Compound, Case, Functional, Remark, C_Q (e²qQ/h) of ¹⁷O [MHz]
amorphous indium-gallium oxide (2:1 In:Ga), "O atom (bonded to 1 In and 2 Ga; to 2 In and 2 Ga without the defect; 3.82 Å from the defect) at an O vacancy holding two H (charge +2; as one H on metal and a hydroxyl; the missing O was bonded to 4 In; nearest metals In at 2.1 Å, In at 2.2 Å, In at 2.3 Å, In at 2.6 Å and In at 3.6 Å)", HSE06 on r2SCAN geometries, such values missed their lab check; a learned potential made the glass, 5.01